First-principles data

1. pristine Mo(110), band of the bend of CH bonded to two C and two Mo (mixed with the C-C stretch of CH bonded to two C and Mo; the highest in wavenumber of 7 such; one mode per cell) at the reacting site after the step RuCp2 → Ru(C5H5)* + C5H5*, 1.1 nm² supercell: r2SCAN+rVV10 (remark: such values missed their lab check in r2SCAN+rVV10; the product may have lower forms) harmonic vibrational wavenumber ν̃ 1360 1/cm, harmonic wavenumber with deuterium substituted for hydrogen 1234 1/cm
2. the reaction Ni(acac)2* → Ni(CH3C(O)CHC(CH2)O)(acac)* + H* on Al-terminated NiAl(100), acac: acetylacetonate: harmonic transition-state theory on rev-vdW-DF2 (remark: this method missed its lab check on barriers) log10 of the forward rate constant in s⁻¹ at 200 °C 5.4, log10 of the forward rate constant in s⁻¹ at 300 °C 6.7, log10 of the forward rate constant in s⁻¹ at 400 °C 7.6, lg(k$_{rev}$/s⁻¹) at 300 °C, site-normalised, unit coverages 1.3, reactive sticking coefficient at 300 °C (log10) 0.0